{"compound": "5-atom Re cluster on single-layer hexagonal BN", "system": "most stable isomer lying flat on the surface", "method": "r2SCAN+rVV10", "remark": "the flat form may be barely stable, or a saddle", "shortest Re-Re distance within the cluster [Å]": 2.35, "shortest distance to a surface N atom [Å]": 2.11, "net Bader charge on the cluster [e]": 0.69, "net Hirshfeld spin moment on the cluster [μB]": 0.9, "adhesion energy against the free cluster frozen in this shape (positive if bound) [eV]": 1.85}